Computed values

1. orthorhombic Au₂Pd₅V in Pbam: r2SCAN volume 15.4 A^3/atom
2. orthorhombic PtNb₅Ti₆ in Immm: r2SCAN reflectance at 450 nm 54 %, reflectance at 550 nm 57 %, reflectance at 633 nm 61 %, reflectance at 650 nm 61 %
3. MnFeTe2 in P-4m2: r2SCAN+rVV10 K/μ 1.52, longitudinal elastic wave velocity (vl) 2.55 km/s, transverse elastic wave velocity vt 1.51 km/s, average sound velocity 1.67 km/s, Debye temperature θD 167 K, minimal lattice thermal conductivity (k_min) 0.35 W/m·K
4. trigonal MoTaC in P3m1: r2SCAN σ_abs/V for a small spherical nanoparticle in water at λ = 400–700 nm 11 μm²/μm³, σ_abs/V for a small spherical nanoparticle in water at λ = 700–1350 nm 3.8 μm²/μm³
5. monoclinic Mg₃Si₄O₁₂ in Cc: r2SCAN+rVV10 shifted to the HSE06 gap refractive index extrapolated to infinite wavelength 1.54, high-frequency dielectric constant 2.37, index of refraction n for 589 nm light 1.55, zero-frequency electronic birefringence Δn(0) 0.032, Δn at 589 nm 0.034, Abbe number 84
6. orthorhombic InAgZr₄ in Cmmm: r2SCAN average Bader volume of Zr 20.2 Å3, average Bader volume of Ag 24.3 Å3, average Bader volume of In 25.7 Å3
7. rhombohedral GaIn₂Au₄Ba in R-3m: r2SCAN spectral position of the reflectivity minimum 650 nm, reflectance at the local minimum of the reflection spectrum 65 %
8. rhombohedral Pd₆LaB in R-3m: r2SCAN ⟨q_Bader⟩(La) 1.66 e, ⟨q_Bader⟩(Pd) -0.34 e, ⟨q_Bader⟩(B) 0.37 e